First-principles data

When Zr2SbO2 (space group I4/mmm) is calculated with r2SCAN meta-GGA, the formation energy per atom is -2.50 eV per atom.

We ran r2SCAN meta-GGA on rhombohedral Ni3Cu5 (space group No. 166) (remark: the magnetic order is undecided) and found that its site magnetic moment (max.) is 0.82 μB, its magnetic polarization J is 0.26 T, its Fermi-level spin polarization magnitude is 44 % and its energy by which FM order is favored over the best competing order is 1 meV per magnetic atom.

When trigonal ordered AgGa0.5Al0.5O2 (space group No. 164) is calculated with HSE06 hybrid DFT, the magnetization M is 0.00 μ_B/atom.

When cubic Sc4C3 (space group No. 220) (temperature: 300) is calculated with Boltzmann equation in the hybrid HSE06, the HSE06-BTE ⟨κl⟩ at 300 K is 11.76 W/(m K), the LTC in the most thermally resistive direction at 300 K from the phonon Boltzmann equation at the HSE06 level is 11.76 W/(m K), the κL,max/κL,min at 300 K (HSE06, BTE) is 1.00 and the average fractional linewidth Γ/ω at T = 300 K from the HSE06 phonon BTE is 0.97 %.

When rhombohedral CaC2O2N2 (space group No. 161) is calculated with r2SCAN+rVV10, the formation energy per atom is -1.40 eV per atom.

When tetragonal V5Ge3 (space group No. 140) is calculated with r2SCAN, for the best-conducting or the mean polarisation (remark: above a zero of ε1 at 3.47 eV that is too damped to count), the lowest plasmon energy (best-conducting or mean polarization) is 20.11 eV.

We ran r2SCAN+U on triclinic CaCoP2O7 (space group No. 2) and found that its site magnetic moment (max.) is 2.64 μB, its magnetic polarization J is 0.00 T and its energy by which FM order is favored over the best competing order is -1.6 meV per magnetic atom.

We ran HSE06 hybrid DFT on Sc4Ga4O11 (space group P1) and found that its computed energy band gap is 2.84 eV.

When YCoBC (space group P4/nmm) is calculated with r2SCAN meta-GGA, the volume per atom is 12.1 Å³/atom.

When the (111) surface of CaGdAl4 (space group F-43m) is calculated with r2SCAN meta-GGA, the specific surface energy is 1.08 J m-2.

We ran GGA-PBEsol on cubic TiFeCoAl (space group No. 216) (temperature: 300) and found that its four-phonon scattering fraction for heat-carrying phonons at 300 K (BTE, PBEsol) is 6.0 % and its PBEsol BTE phonon MFP at 50% thermal conductivity accumulation at 300 K is 46.6 nm.

We ran r2SCAN meta-GGA on AgHg2GaTe4 (space group I-42m) and found that its crystal density is 6.84 g/cm³, its formation energy with respect to competing phases is 3 meV/atom and its atomisation energy per atom is 2.23 eV per atom.

We ran r2SCAN, intrinsic part, bands filled at 300 K on tetragonal NbPd6In (space group No. 123) and found that its spin Hall conductivity σSH from the r2SCAN meta-GGA is 80 ħ/e S/cm.

When palmierite-type Ba3Nb2O8 (space group R-3m) is calculated with r2SCAN0, the computed min. direct gap is 7.43 eV, the crystal density is 5.38 g/cm³ and the formation energy with respect to competing phases is 30 meV/atom.

When tetragonal ordered ZnSe0.8S0.2 (space group No. 82) is calculated with r2SCAN+rVV10, the magnetization M is 0.00 μ_B/atom.

We ran r2SCAN meta-GGA on cubic Nb4Fe2N (space group No. 227) and found that its magnetization M is 0.69 μ_B/atom.

When trigonal FeGa2S4 (space group No. 164) is calculated with r2SCAN+rVV10, the incompressibility is 43 GPa.

We ran r2SCAN+U on Cu2MgSiO5 (space group C2/m) and found that its incompressibility is 125 GPa.

When the (10-12) surface of hexagonal BiPO4 (space group P3121) is calculated with r2SCAN+rVV10 (remark: perhaps lowered by a distortion), the specific surface energy is 0.77 J m-2.

We ran an index that was given by hand on triclinic BiPd2O4 (space group No. 2) (gap: HSE06) (remark: with an index that was given by hand) and found that its mask-induced best-focus difference between two pitches is 6.2 nm, its layer thickness d (OD = 3, λ = 193 nm) is 86 nm, its dense L/S contrast of the mask is 99.0 %, its Re(ñ) of the film at 193 nm is 1.70 and its k (film, λ = 193 nm) is 1.25.

As measured, TiO2 (anatase, I41/amd) has an ionisation energy of 7.3 eV (valence band maximum relative to vacuum). When TiO2-II (111) (space group No. 60) is calculated with r2SCAN meta-GGA, the valence band maximum below the vacuum level is 7.54 eV.

When trigonal MgTa3Fe8 (space group No. 156) is calculated with r2SCAN meta-GGA, the site magnetic moment (max.) is 2.49 μB, the magnetic polarization J is 1.11 T, the Fermi-level spin polarization magnitude is 19 % and the energy by which FM order is favored over the best competing order is 10 meV per magnetic atom.

When tetragonal Zr5Co4Ni (space group No. 123) is calculated with r2SCAN meta-GGA, the magnetization M is 0.00 μ_B/atom.

When orthorhombic Ca2AlCrO5 (space group No. 46) is calculated with r2SCAN+U, the crystal density is 3.75 g/cm³ and the formation energy with respect to competing phases is 2 meV/atom.

We ran r2SCAN meta-GGA on orthorhombic Ho5Tl2Sb2 (401) (space group No. 64) and found that its specific surface energy is 1.04 J m-2.

When monoclinic Sr2AgIn3 (space group No. 8) is calculated with r2SCAN meta-GGA, the ratio of the second-largest to the largest principal plasma energy is 0.83, the solar-weighted absorptance of a planar surface is 42 %, the light transmittance τv of a layer of thickness 10 nm under daylight illumination is 23 %, the localized surface plasmon resonance quality factor −ε1/ε2 at 633 nm is 0.12, the R at 633 nm is 59 % and the polarization contrast in reflectance at 633 nm is 5 points.

When orthorhombic CsNiCrF6 (space group No. 74) is calculated with r2SCAN+U, the crystal density is 4.35 g/cm³ and the formation energy with respect to competing phases is -29 meV/atom.

We ran Boltzmann equation in PET-MAD, on a structure that the potential relaxed and DFT didn't on cubic CuCo4InSe8 (space group No. 216) (temperature: 300) and found that its coherence fraction κC/κL at 300 K (MLIP, BTE) is 2.69 %, its fractional four-phonon scattering rate Γ4/Γ_tot of heat-carrying phonons at 300 K from the Boltzmann transport equation (BTE) using an ML interatomic potential is 4.8 %, its MLIP-BTE mean free path Λ50 at 50% thermal conductivity accumulation at 300 K is 76.4 nm, its phonon thermal conductivity along a at 300 K from the BTE with MLIP force constants is 6.84 W/(m K), its MLIP-BTE κl ∥ b at 300 K is 6.84 W/(m K) and its lattice thermal conductivity along the c axis at 300 K (BTE, MLIP) is 6.84 W/(m K).

When triclinic AgZn3GaS5 (space group No. 1) is calculated with r2SCAN+rVV10, the volume per atom is 20.1 Å³/atom.

When cubic Ni3AgN (space group No. 221) is calculated with r2SCAN meta-GGA, the magnetization M is 0.25 μ_B/atom.

We ran r2SCAN meta-GGA on cubic Na2SO4 (space group No. 227) and found that its r2SCAN-calculated ε_inf is 2.32.

When hexagonal ordered Hf0.5Ti0.5Ni3 (space group No. 194) is calculated with r2SCAN meta-GGA, the incompressibility is 205 GPa.